We ran HSE06 on r²SCAN+rVV10 geometries on HfO₂, tetragonal, S.G. P42/nmc, C on 1.56% of anion sites, compensating O vacancies on 1.56% of O sites (Hf₃₂CO₆₂ periodic cell, no epitaxial constraint, relaxed lattice) (remark: not checked against measurements; the tetragonal cell is distorted, and is tetragonal only on average) and found that its highest filled level relative to the polar Pca21 phase's (aligned at the anions) is -0.07 eV and its lowest empty level relative to the polar Pca21 phase's (aligned at the anions) is 0.53 eV.